- Si [Fd3̄m], F on an interstitial site at the 90° Lomer dislocation, Burgers vector 1/2⟨110⟩, line along ⟨110⟩, glide plane (001), core structure: 5/7 ring, one defect per 15.4 Å of line: DFT (r2SCAN) (remark: this method missed its lab check; the crystal between the cell's cores is strongly sheared) binding energy to the dislocation (positive if they attract, charge +1) 1.16 eV, binding energy to the dislocation (positive if they attract, charge -1) 1.46 eV
- Mo [Im3̄m], helium interstitial at a 71° mixed dislocation with Burgers vector b = 1/2⟨111⟩, b = 1/2⟨111⟩, line direction ⟨111⟩, slip plane (110), defect spacing of 8.1 Å along the line: r2SCAN on PBEsol geometries (remark: this method missed its lab check in other metals) binding energy to the dislocation (positive if they attract) 2.20 eV
- W [Im-3m], interstitial W at the 1/2⟨111⟩ screw dislocation, Burgers vector 1/2⟨111⟩, line along ⟨111⟩, one defect per 8.2 Å of line: r2SCAN on PBEsol geometries (remark: this method missed its lab check; may not be converged with the cell's size) binding energy to the dislocation (positive if they attract) 3.57 eV
- SiC [P6₃mc], N_C at the C core of the basal-plane 30° Shockley partial dislocation, 4H polytype, Burgers vector 1/3⟨1-100⟩, line along ⟨11-20⟩, glide plane (0001), core structure: glide set, with its core atoms paired along the line, one defect per 12.3 Å of line: DFT (r2SCAN) (remark: this method missed its lab check in Si) binding energy to the dislocation (positive if they attract, Fermi level 0.44 eV above the valence band) 0.86 eV, binding energy to the dislocation (positive if they attract, Fermi level 1.85 eV above the valence band) 2.73 eV
- GaAs [F4̄3m], V_As at the As core of the 30° Shockley partial dislocation, Burgers vector 1/6⟨112⟩, line along ⟨110⟩, glide plane (111), core structure: glide set, with its core atoms paired along the line, one defect per 16.0 Å of line: HSE06 on r2SCAN geometries (remark: the same calculation in r2SCAN missed its lab check in Si; includes the potential of a charged line, which depends on the cell) binding energy to the dislocation (positive if they attract, Fermi level 0.12 eV above the valence band) 1.14 eV, binding energy to the dislocation (positive if they attract, Fermi level 0.93 eV above the valence band) 1.98 eV
- Ru [P6₃/mmc], substitutional Cr on the Ru site at a prismatic ⟨a⟩ edge dislocation, dislocation with 1/3⟨11-20⟩ Burgers vector on the (11̄00) slip plane, line sense along [0001], supercell length 8.5 Å per defect along the line: r2SCAN on PBEsol geometries (remark: this method missed its lab check in other metals) binding energy to the dislocation (positive if they attract) 0.46 eV
- GaN [P6₃mc], Ti replacing Ga at an edge-type threading dislocation with an a-type Burgers vector, Burgers vector 1/3⟨11-20⟩, line along [0001], glide plane (1-100), core structure: 5/7 ring, one defect per 10.4 Å of line: HSE06 on r2SCAN geometries (remark: the same calculation in r2SCAN missed its lab check in Si; the core shifts or is rebuilt, so it depends on the defects' spacing) binding energy to the dislocation (positive if they attract, charge +1) 0.27 eV
- Ni [Fm3̄m], F on an interstitial site at the 90° (edge) 1/2⟨110⟩ dislocation, b = 1/2⟨110⟩, line direction ⟨112⟩, slip plane (111), defect spacing of 8.7 Å along the line: r2SCAN on RPBE geometries (remark: this method missed its lab check) binding energy to the dislocation (positive if they attract) 1.75 eV
- InP [F4̄3m], In_P substitutional defect in the P core of a 60° full dislocation, Burgers vector 1/2⟨110⟩, line along ⟨110⟩, glide plane (111), core structure: glide set, with a 5/7 ring and a single period, one defect per 16.7 Å of line: HSE06 on r2SCAN geometries (remark: the same calculation in r2SCAN missed its lab check in Si) binding energy to the dislocation (positive if they attract, charge 0) 2.42 eV
- Cu [Fm3̄m], In solute substituting for Cu at the edge dislocation with Burgers vector 1/2⟨110⟩, b = 1/2⟨110⟩, line direction ⟨112⟩, slip plane (111), defect spacing of 8.7 Å along the line: RPBE on PBEsol geometries (remark: the same calculation in r2SCAN missed its lab check) binding energy to the dislocation (positive if they attract) 0.38 eV
- Ge [Fd-3m], As on Ge's site at the 90° Shockley partial, Burgers vector 1/6⟨112⟩, line along ⟨110⟩, glide plane (111), core structure: glide set, with the double-period reconstruction, one defect per 16.1 Å of line: HSE06 on r2SCAN geometries (remark: the same calculation in r2SCAN missed its lab check in Si; an electronic state is unsure) binding energy to the dislocation (positive if they attract, Fermi level 0.04 eV above the valence band) 0.23 eV, binding energy to the dislocation (positive if they attract, Fermi level 0.61 eV above the valence band) 0.33 eV
- AlN [P6₃mc], Ga substituting for Al at a c-type threading screw dislocation (TSD), pure screw, b = [0001] along its own line, minimum-energy core found, single defect in a cell 10.0 Å long along the line: HSE06 on r2SCAN geometries (remark: the same calculation in r2SCAN missed its lab check in Si) binding energy to the dislocation (positive if they attract, charge 0) 0.27 eV
- Rh [Fm3̄m], substitutional Ag on the Rh site at the 1/2⟨110⟩ 60° dislocation, b = 1/2⟨110⟩, line direction ⟨110⟩, slip plane (111), defect spacing of 8.0 Å along the line: r2SCAN on PBEsol geometries (remark: this method missed its lab check in other metals) binding energy to the dislocation (positive if they attract) 0.54 eV
- Ir [Fm3̄m], Ir monovacancy at a 1/2⟨110⟩ dislocation whose line makes an angle of 60° with its Burgers vector, b = 1/2⟨110⟩, line direction ⟨110⟩, slip plane (111), defect spacing of 8.1 Å along the line: DFT-PBEsol (remark: the same calculation in r2SCAN missed its lab check in other metals) binding energy to the dislocation (positive if they attract) 1.01 eV